Simulation summary

With DFT (PBE), we obtain for HfZrTiSiO$_{8}$ (P2) (+1% isotropic strain within the (100) plane) (remark: doubtful) an effective mass of electrons of 1.12 m_0.

Calculations on BaSnP2O8 (C2/m) (-1.5% uniaxial strain along [010]) with vdW-DF-C09 yield an effective mass of electrons of 0.69 m_0.

Calculations on 19H-silicon carbide (+1% (10$\bar{1}$0) biaxial strain, out-of-plane dimension fixed) with DFT (PBE) yield an effective mass of electrons of 0.40 m_0. Measurements on unstrained SiC (phase not stated) find an electron mass of 0.6 m_e (mean value).

Calculations on the copper indium gallium oxide Cu$_{4}$In$_{3}$GaO$_{8}$ (P$\bar{3}$m1) (+1.5% (0001) biaxial strain, out-of-plane dimension fixed) with DFT (PBEsol) (remark: doubtful: the gap is so narrow that the bands may be inverted) yield an effective mass of electrons of 0.47 m_0.